DFT results

When triclinic Hf3ScN5 (P-1, no. 2) is calculated with r2SCAN+rVV10, the computed band-gap energy is 1.3 eV.
When monoclinic ZrAu2NiO4 (Pm, no. 6) is calculated with r2SCAN+U, the D_calc is 9.72 g/cm³, the ΔE vs. competing phases is 78 meV/atom and the electronic density of states at the Fermi level N(E_F) is 0.28 per eV per atom.
We ran DFT (r2SCAN) on hexagonal Mo2YN3 (P-62m, no. 189) and found that its E_form is -1.0 eV atom⁻¹.
We ran DFT (r2SCAN) on the (11-20) surface of MnIr3Ga2 (P-3m1) and found that its E_vac − E_F is 5.0 eV.
When monoclinic TaAl2ZnS6 (P2/m, no. 10) is calculated with r2SCAN+rVV10, the computed band-gap energy is 0.0 eV.
We ran DFT (r2SCAN) on trigonal ZrKRbCl3F3 (P-3, no. 147) and found that its magnetization M is 0.0 μ_B/atom.
When monoclinic ZrInSbO6 (P2_1/c, no. 14) is calculated with r2SCAN+rVV10, the E_form is -2.4 eV atom⁻¹.
When orthorhombic TaTiO3 (Pmn2_1, no. 31) is calculated with r2SCAN+U, the D_calc is 8.13 g/cm³ and the ΔE vs. competing phases is 68 meV/atom.